First-principles data

Calculations on Ru(tmm)(CO)3 adsorbed on Ru(10-15) precovered with 8.9 O per nm² (1.69 nm² cell, tmm: trimethylenemethane) with optB88-vdW//rev-vdW-DF2 (remark: the same calculation in rev-vdW-DF2 missed its lab check on clean surfaces; the layer rearranges into a higher form than its reference, and a lower one may exist; an adsorbed state may be short-lived; it may split as it lands; the layer has a lower arrangement that the search missed; the search may have missed a lower arrangement of the layer) yield a change in adsorption energy from the clean surface (positive if weaker) of 1.87 eV.